{"formula": "CuInF6", "sg": "R-3", "xc": "r2SCAN", "highest phonon frequency [cm-1]": 608, "highest longitudinal phonon frequency at gamma [cm-1]": 595, "mean phonon frequency [cm-1]": 290, "Debye temperature of the mean phonon frequency [K]": 556, "widest phonon gap [cm-1]": 55, "zero point energy [meV/atom]": 53.9}
{"formula": "Sr2Ca(BO3)2", "sg": "C2/m", "xc": "r2SCAN", "highest phonon frequency [cm-1]": 1377, "highest longitudinal phonon frequency at gamma [cm-1]": 1377, "mean phonon frequency [cm-1]": 458, "Debye temperature of the mean phonon frequency [K]": 878, "widest phonon gap [cm-1]": 251, "zero point energy [meV/atom]": 85.1}
{"formula": "Ba2Co(SeO3)2Cl2", "sg": "Pnnm", "xc": "r2SCAN+U", "highest phonon frequency [cm-1]": 843, "highest longitudinal phonon frequency at gamma [cm-1]": 843, "mean phonon frequency [cm-1]": 282, "Debye temperature of the mean phonon frequency [K]": 541, "widest phonon gap [cm-1]": 125, "zero point energy [meV/atom]": 52.4}
{"formula": "Sr3Ni2O5", "sg": "Immm", "xc": "r2SCAN+U", "highest phonon frequency [cm-1]": 686, "highest longitudinal phonon frequency at gamma [cm-1]": 670, "mean phonon frequency [cm-1]": 286, "Debye temperature of the mean phonon frequency [K]": 548, "widest phonon gap [cm-1]": 11, "zero point energy [meV/atom]": 53.1}
{"formula": "DyMnO3", "sg": "Pnma", "xc": "r2SCAN+U", "highest phonon frequency [cm-1]": 668, "highest longitudinal phonon frequency at gamma [cm-1]": 668, "mean phonon frequency [cm-1]": 336, "Debye temperature of the mean phonon frequency [K]": 645, "widest phonon gap [cm-1]": 0, "zero point energy [meV/atom]": 62.5}
{"formula": "In2AlCrO6", "sg": "R3", "xc": "r2SCAN+U", "highest phonon frequency [cm-1]": 698, "highest longitudinal phonon frequency at gamma [cm-1]": 688, "mean phonon frequency [cm-1]": 388, "Debye temperature of the mean phonon frequency [K]": 744, "widest phonon gap [cm-1]": 18, "zero point energy [meV/atom]": 72.1}
{"formula": "Cs2KCoF6", "sg": "Immm", "xc": "r2SCAN+U", "highest phonon frequency [cm-1]": 526, "highest longitudinal phonon frequency at gamma [cm-1]": 526, "mean phonon frequency [cm-1]": 198, "Debye temperature of the mean phonon frequency [K]": 379, "widest phonon gap [cm-1]": 65, "zero point energy [meV/atom]": 36.8}
{"formula": "AgAlSe2", "sg": "P42/m", "xc": "r2SCAN+rVV10", "highest phonon frequency [cm-1]": 438, "mean phonon frequency [cm-1]": 168, "Debye temperature of the mean phonon frequency [K]": 322, "widest phonon gap [cm-1]": 54, "zero point energy [meV/atom]": 31.2, "isochoric specific heat at 298 K [J/(g K)]": 0.315}